DFT results

When ScGaN₂ in R-3m, No. 166 (in the ScInN₂ lattice) is calculated with r²SCAN+rVV10, the computed minimum direct band gap is 1.578 eV.

We ran MACE-MPA-0 (machine-learned potential) on MgLu₂Ta in Fm-3m, No. 225 and found that its E_form is 0.31 eV atom⁻¹.